formula, symmetry, case, theory, remark, result
"hydroxylated monoclinic HfO2(-111), with 2.3 terminal OH and 2.3 bridging OH per nm²", -, "N atom (in C4H13N2OSn; bonded to 2 C and Sn, and to Hf of the surface) of the adsorbed product of the step O-Sn(NMe2)3* + H2O → O-Sn(NMe2)2(OH)* + HNMe2 (earlier: Sn(NMe2)4 binds at O-H and loses NMe2 as HNMe2), coverage 0.76 per nm²", r2SCAN ΔSCF on r2SCAN+rVV10 geometries, "its lab check passed, but had no case like this; the product may have lower forms", "N 1s core-level binding energy (CLBE, from the surface's pre-adsorption vacuum level, aligned to one measured peak) 403.48 eV"
Ni(CO)4 adsorbed on Ni/Si-terminated NiSi(111) precovered with 3.5 CH3 per nm², -, 1.16 nm² cell, r2SCAN+rVV10//rev-vdW-DF2, the same calculation in rev-vdW-DF2 missed its lab check on clean surfaces, E_ads (negative if bound) -0.43 eV
aqueous reaction H3PO4 + Sc(OH)2(OScCl2(H2O))(H2O) → ScCl2(OP(O)(OH)2)(H2O) + Sc(OH)3(H2O), -, "un-ionized molecules at 1 M in pure water, without explicit solvation", ωB97M-V/SMD//B3LYP-D4, checked against only a few measurements, reaction free energy at 25 °C 7.4 kJ/mol; ΔrE (electronic) 9.2 kJ/mol
a-SiO2/β-Ga2O3(001), -, O atom (bonded to 1 Si at 1.62 Å and 1 Ga at 1.82 Å with an angle of 130°; 0.5 Å into the amorphous SiO2 from the interface) in a stack, HSE06 ΔSCF, atoms' shifts narrowly missed their lab check; one small model of the interface; includes this model's interface dipole, O 1s CLS vs. the average BE in the β-Ga2O3 interior -0.38 eV
"Al+W co-substituted HfO2 with the tetragonal P42/nmc structure (cation-site fractions: 12.5% Al, 6.25% W)", -, "fully relaxed, single Hf26Al4W2O64 SQS", r2SCAN+rVV10, "not checked against measurements; the tetragonal cell is distorted, and is tetragonal only on average", Hill-averaged bulk modulus 189 GPa; VRH shear modulus 65 GPa
zinc blende AlN with Zn on 12.5% of the cation sites and Sn on 12.5% of the cation sites, -, "stress-free, one quasi-random Al36Zn6Sn6N48 cell", r2SCAN+rVV10, -, volume per cation 22.17 Å³
"hydroxylated MgO(111), with 13.1 bridging OH per nm²", -, "W atom (bonded to 6 F, and to O of the surface) of intact adsorbed WF6, coverage 1.09 per nm²", PBEsol ΔSCF on r2SCAN+rVV10 geometries, "not checked against measurements; at best metastable, as a reacted form is lower; a bond of the surface opens; less sure, as electrons probably drifted into a level that the hole pulls down; less sure for a transition metal in a compound", W 4f7/2 core-level shift with respect to W bound to 6 F atoms in gaseous WF6 -6.19 eV
"Ru(0001), with a quarter layer of O in hcp hollows (2×2)", -, "C atom (bonded to 3 H and Pt, and to Ru of the surface) of intact adsorbed Pt(MeCp)Me3, coverage 0.99 per nm²", r2SCAN on r2SCAN+rVV10 geometries, "partly dissociated, with a bond stretched by over 18%", Bader electron gain ΔN of the adsorbate in response to core ionization (overestimates the transferred charge) 0.71
4-layer GaS with AbbA CaaC AccA CbbC stacking, -, "stacking notation starts at the bottom, capitals mark anions", HSE06 on r2SCAN+rVV10 geometries, not checked against measurements, VB edge position at Γ relative to E_vac on the upper side -6.280 eV; fraction of the VBM probability density in layer 1 from the bottom 14 %; fraction of the VBM probability density in layer 2 from the bottom 36 %; fraction of the VBM probability density in layer 3 from the bottom 36 %; fraction of the VBM probability density in layer 4 from the bottom 14 %; CBM energy at the M point referenced to the top-surface vacuum level -3.732 eV
C_O with added H near the a-Al2O3/a-InGaZn4O7 interface, -, at a depth of 6.6 Å in amorphous InGaZn4O7 from interface 1, HISS, one site in one model; a nearby site is lower; a lower state of another sort isn't counted; includes a wider rearrangement of the stack; an unsure charge correction; the passivant doesn't stay bonded at the defect; its depth differs with its charge; not checked against measurements, "E_bind of H (isolated-atom reference, positive = stable against loss of the atom), EF at the amorphous InGaZn4O7 VBM 5.53 eV; binding energy of H relative to a free H atom (positive if bound), Fermi level at midgap of amorphous InGaZn4O7 3.83 eV"
H-capped (001) face of silicon with 2×1 periodicity, -, "band of the Si-B stretch of BH2 bonded to two Si (mixed with the wag of BH2 bonded to two Si; the higher in wavenumber of 2 such; one mode per cell) at the reacting site after the step BH3(g) + H* → BH2* + H2(g) (at a surface Si atom), supercell cross-section 2.4 nm²", DFT (PBEsol), "not checked against measurements; other bonds also changed, which the equation doesn't show; the product may have lower forms; rough, from few k-points", "absolute IR intensity A per cell (E ∥ surface, both directions summed) 72 km/mol"
Ga(CH3CH)(C2H5)2 + CHF3 abstraction channel of the gas-phase Ga(C2H5)3 + CF3 reaction, -, -, ωB97M-V//ωB97X-D3(BJ), -, Eckart tunnelling factor κ at 100 °C for the highest TS 2.8; Eckart tunnelling factor κ at 200 °C for the highest TS 1.9; Eckart tunnelling factor κ at 300 °C for the highest TS 1.6; Eckart tunnelling factor κ at 400 °C for the highest TS 1.4
5-atom gold cluster supported on monolayer SnS2 in the 1T phase, -, "most stable configuration found, no reaction with the surface", rev-vdW-DF2, the same calculation in r2SCAN+rVV10 missed its lab check, E_form per atom (vs. bulk metal) 1.03 eV; binding energy per atom relative to free atoms (positive = bound) 2.34 eV; dissociation energy into adsorbed 3-atom and 2-atom clusters 1.23 eV
P63mc phase of ZnO incorporating 1.2×10²¹ Ce atoms per cm³ in place of 2.78% of its Zn atoms, -, "periodic array of neutral dopants, at the undoped r2SCAN lattice, site symmetry m", DFT (r2SCAN), "not checked against measurements; another form is close in energy, and other methods may prefer it", SOC correction to EF − EC in a rigid-band model of the pristine host at equal electron density 0.001 eV
unsupported 6-cation-layer (010) slab cleaved from ferroelectric o-ZrO2 (Pca21), -, "polar along c, bare 2×1 cell, Ge-doped (1 Ge for Zr per 54 Å² cell), dopants at the outermost cation layer", LDA on r2SCAN+rVV10 geometries, the same calculation in r2SCAN+rVV10 missed its lab check, "Ge segregation energy from the middle of the slab, negative values favourable -0.521 eV per Ge"
gaseous V(NtBu)Br3, -, name: tribromo(tert-butylimido)vanadium, r2SCAN-D4//ωB97X-D3(BJ), not checked against measurements, adiabatic IP 8.91 eV
boundary self-diffusion in fcc Au along the Σ5 (210)[001] STGB, -, -, RPBE, the same calculation in r2SCAN missed its lab check; may depend on the cell's width, "minimum activation energy over directions, referenced to bulk diffusion -0.34 eV"
amorphous Si3N4 substrate covered with NH2 at 4.3 per nm² and NH at 4.3 per nm², -, "etch step (*N)3Si(NH2) + HCl(g) → (*N)3SiCl + NH3(g) (HCl replacing NH2), Si site, reactant r(Si-N) = 1.72, 1.75, 1.77, 1.77 Å, rupture of the 1.72 Å bond, A_cell = 1.16 nm²", rev-vdW-DF2//r2SCAN+rVV10, "not checked against measurements; its edge-sharing tetrahedra may be unusually reactive; one patch of a glass that a learned potential made; one site of one small amorphous model; the surface is metastable, as it has a lower form", relative energy of the separated products (separated reactants = 0) -0.59 eV; relative energy of the adsorbed product state (separated reactants = 0) -0.98 eV; desorption energy of the gas-phase product 0.39 eV
amorphous ZnSnO3, -, "reaction Sn-O + H2O → Sn-OH + H-O of one molecule with one Sn-O bond, at one 2.13 Å bond picked as typical, with the attacked Sn bonded to 6 O, and the leaving O to 1 Zn and 2 Sn at angles of 102° and 134° to the bond", PBE0-D3(BJ) on r2SCAN+rVV10 geometries, a learned potential made the glass, calculated zone-centre energy gap of the cell prior to the molecule's arrival 3.16 eV
orthorhombic Si2N2O, Cmc21, "Sc atom occupying a Si lattice site (Sc_Si), charge +1, spin 1, about C1 symmetry, nucleus: Sc with 1 O at 1.85 Å and 4 N at 1.97 to 2.87 Å, part of the defect, 2.17 Å from the atom with the most spin", hybrid DFT (HSE06), transition-metal guests' couplings missed their lab check, ⁴⁵Sc isotropic hfc constant -16.2 MHz; anisotropic hyperfine constant b of ⁴⁵Sc (A∥ = a + 2b) 1.09 MHz
the reaction Rh(CH2CHCH)(CO)2* → Rh(CO)2* + CH2CHCH* on Rh(100), -, -, harmonic transition-state theory on optB88-vdW//rev-vdW-DF2, the same calculation in rev-vdW-DF2 missed its lab check on barriers, "200 °C forward rate constant, log10(k/s⁻¹) 10.9; 300 °C forward rate constant, log10(k/s⁻¹) 11.3; 400 °C forward rate constant, log10(k/s⁻¹) 11.6; 300 °C reverse rate constant per site at unit coverages, log10(k/s⁻¹) 9.1"
reaction Cu(Me-amd)* → Cu* + Me-amd* on Al-terminated θ-CuAl2(001) precovered with 16.4 H per nm², -, "1.46 nm² cell, Me-amd: N,N'-dimethylacetamidinate", optB88-vdW//rev-vdW-DF2, "the same calculation in rev-vdW-DF2 missed its lab check on clean surfaces' barriers; the surface itself rearranges; the layer rearranges into a higher form than its reference, and a lower one may exist; an adsorbed state may be short-lived; it may split as it lands; the saddle has no imaginary mode on a rigid slab; the search may have missed a lower arrangement of the layer; may include a further rebuilding of the surface", activation energy from the adsorbed reactant 0.33 eV
F-43m InAs host with tin incorporated at 3.12% of the arsenic lattice positions (5.6×10²⁰ cm⁻³), -, "periodic doping, neutral charge state, lattice vectors held at pristine r2SCAN+rVV10 values, SOC off", DFT (r2SCAN), the same calculation in HSE06 missed its lab check, "calculated energy gap change of the dopant-free host with an equal number of holes in a homogeneous neutralizing background 0.010 eV; increase in the absorption threshold energy on adding the same number of holes to the undoped host in jellium 0.405 eV; optical effective mass for the same hole doping modelled by a uniform neutralising background instead of dopants 0.476 m_0; ħω_p (unscreened, undoped host with jellium background, equal hole density) 1.27 eV"
shorted FeCAP made of (001)-oriented Pca21 Hf0.5Zr0.5O2 and Cr(110) electrodes, -, "8-cation-layer monodomain ordered-alloy film, abrupt interfaces, body-centered cubic chromium strained to match, cubic fluorite as the polarization reference", RPBE on r2SCAN+rVV10 geometries, not checked against measurements; the electrode is strained by up to 5.4%, out-of-plane E-field in the film (negative if depolarizing) 1.7 MV/cm
AlP (F-43m) at 6.25% Te occupancy of the P site (1.5×10²¹ Te atoms per cm³), -, "regularly spaced neutral dopants, constrained to the pristine r2SCAN cell, no SO coupling", DFT (r2SCAN), the same calculation in HSE06 missed its lab check, "calculated shift in band-gap energy when the undoped host is given as many electrons, balanced by a uniform positive background charge -0.021 eV; m*_opt (undoped host + jellium, same electron concentration) 0.455 m_0; unscreened plasma energy ħω_p of the undoped host at the same electron density in jellium 2.15 eV"
zinc-blende SiGe, -, "Au atom occupying a Si lattice site (Au_Si), an ordered alloy, charge +1, spin 1, about C1 symmetry, nucleus: Au with 4 Ge at 2.49 to 2.53 Å, part of the defect and with the most spin", DD-PBE0 on HSE06 geometries, "transition-metal guests' couplings missed their lab check; the ground state is unsure; the orbital term is left out, and may be large", ¹⁹⁷Au Fermi contact term a_iso -23.6 MHz; b(¹⁹⁷Au) (A∥ = A_iso + 2b) -6.59 MHz
cubic AlSb, F-43m, "Al knock-on, single 14.3 eV recoil event, 4 Sb nearest neighbours, 144-atom supercell at 0 K, initial velocity ~3° from [100] and 53° from the vector to one of those neighbours, aimed to miss the Sb atom 4.7 Å ahead by 2.0 Å", r2SCAN molecular dynamics, -, potential energy increase ΔU with respect to the ideal lattice after 3.35 fs 0.45 eV; potential energy increase ΔU with respect to the ideal lattice after 5.62 fs 1.20 eV; potential energy increase ΔU with respect to the ideal lattice after 7.97 fs 2.17 eV; potential energy increase ΔU with respect to the ideal lattice after 11.68 fs 3.68 eV; potential energy increase ΔU with respect to the ideal lattice after 17.02 fs 4.85 eV; potential energy increase ΔU with respect to the ideal lattice after 24.03 fs 4.54 eV
amorphous In-Zn oxide (In:Zn = 1:2), -, "O atom (bonded to 1 In and 2 Zn; 3.80 Å from the defect) at interstitial H (charge +1; as a hydroxyl; nearest metals Zn at 2.3 Å, Zn at 2.5 Å, Zn at 2.5 Å, In at 2.6 Å and Zn at 2.7 Å)", HSE06 on r2SCAN geometries, such values missed their lab check; a learned potential made the glass, electric quadrupole coupling constant C_Q of the O-17 nucleus 4.48 MHz
α-GaN, -, "defect pair of a Ge atom occupying a Ga lattice site and a Cd atom occupying a Ga lattice site (Ge_Ga–Cd_Ga), charge +1, spin 1/2, about C1 symmetry, nucleus: Cd with 4 N at 2.13 to 2.27 Å, part of the defect, 2.27 Å from the atom with the most spin", DD-PBE0 on HSE06 geometries, -, net spin within the atom's Voronoi cell 0.041 electrons
α-cristobalite SiO2(101) slab bearing 4.9 single silanols (≡Si-OH) per square nanometer of surface, -, "band of the O-H stretch of weakly hydrogen-bonded OH bonded to Si (the lower in wavenumber of 2 such; one mode per cell) at the reacting site after the step O-H* + HfCp2Me2 → O-Hf(C5H5)2Me* + CH4, supercell cross-section 1.6 nm²", DFT (PBEsol), not checked against measurements; the product may have lower forms, per-cell infrared absorption intensity for light polarized normal to the surface 240 km/mol
a-Ga-Zn-O (cation ratio Ga:Zn = 2:1), -, "Ga atom (neighbours O at 1.82, 1.85, 1.89 and 1.92 Å; nearest metal Zn at 2.63 Å; 2.88 Å from the defect) at interstitial H (charge +1; as a hydroxyl; nearest metals Ga at 2.4 Å, Ga at 2.4 Å, Ga at 2.6 Å, Ga at 2.9 Å and Ga at 2.9 Å)", r2SCAN ΔSCF, "not checked against measurements; a learned potential made the glass; includes a lasting rearrangement of the glass; without the cell's charged background, about 0.2 eV higher per unit of positive charge", XPS chemical shift ΔEb of the Ga 2p level relative to its mean in the defect-free film 0.22 eV
elementary step Al(CH3)3Cl* + * → Al(CH3)3* + Cl* on NiAl(100) with Al termination, -, -, harmonic transition-state theory on RPBE//rev-vdW-DF2, a bond is so stretched that an adsorbate may be little more than its pieces, "200 °C forward rate constant, log10(k/s⁻¹) 12.3; 300 °C forward rate constant, log10(k/s⁻¹) 12.3; 400 °C forward rate constant, log10(k/s⁻¹) 12.3"